Computed values

α-cristobalite SiO2(101) with single silanols (one OH per surface Si) at 4.9 per nm², reaction O-H* + YCp3 → O-Y(C5H5)2* + CpH (first ligand exchange), 1.63 nm² supercell by RPBE//r2SCAN+rVV10 (remark: r2SCAN+rVV10 missed its lab check on barriers) → activation barrier (from the adsorbed state) 0.66 eV, transition-state energy (relative to the separated reactants) 0.78 eV, reverse barrier (from the adsorbed products) 0.90 eV, overall barrier (largest rise from any state to a later one, desorption included) 0.78 eV
Si(111), with one H on each top Si atom, etch step (*Si)3SiH + HBr(g) → (*Si)3SiBr + H2(g) (HBr replacing H), 1.15 nm² cell by RPBE//r2SCAN+rVV10 (remark: r2SCAN+rVV10 missed its lab check on barriers) → activation barrier (from the adsorbed state) 1.41 eV, transition-state energy (relative to the separated reactants) 1.46 eV, reverse barrier (from the adsorbed products) 2.15 eV, overall barrier (largest rise from any state to a later one, desorption included) 1.46 eV